DFT results

r2SCAN+rVV10 predicts that MgS(100) [Fm-3m] deposited on MgCN2(01-12) [R-3m] has an interfacial work of separation of 0.406 J/m2, a shortest interatomic distance across the interface of 2.29 Å and an interface dipole (ID) of 0.295 eV.
r2SCAN+rVV10 predicts that LaOCl(001) [P4/nmm] deposited on TiO2(100) [P42/mnm] has an interfacial work of separation of 0.188 J/m2, a shortest interatomic distance across the interface of 2.90 Å and an interface dipole (ID) of -0.118 eV.
r2SCAN+rVV10 gives LaCu2(10-10) [P6/mmm] deposited on MoO3(100) [Pnma] (remark: this method failed a lab check: work of separation) an interfacial work of separation of 4.09 J/m2.
r2SCAN+rVV10 gives F-43m ScNiSb(100) on I4/mmm Sr2TiO4(001) an interfacial work of separation of 0.904 J/m2, a shortest interatomic distance across the interface of 1.89 Å and an interface dipole (ID) of 1.88 eV.